DFT results

1. trigonal ZrNbCN in P3m1: PET-MAD-S 1.6 (machine-learned potential) bulk modulus 263 GPa